Crystal	Space group	Functional	Total magnetic moment per atom [Bohr magnetons per atom]
ilmenite lithium niobate	-	HSE06	0.00
anatase HfO2	I41/amd	PBE0	0.00